MgAg2SnS4 (#111) by r²SCAN0 → calculated direct gap Eg,dir 2.489 eV